First-principles data

Within rev-vdW-DF2, the ligand dissociation step Ir(acac)(CO)$_2$(ad) → acac(ad) + Ir(CO)$_2$(ad) on the (211) facet of Ir (acac: acetylacetonate) (remark: the barrier may be too low, as DFT didn't follow the whole path) is found to have a Ir-O distance in the transition state (breaking bond) of 2.85 Å, a magnitude of the transition state's imaginary frequency (rigid slab) of 42 cm-1, a net Bader charge on the adsorbate in the transition state of -0.47 e and a zero-point correction to the forward barrier of -0.01 eV.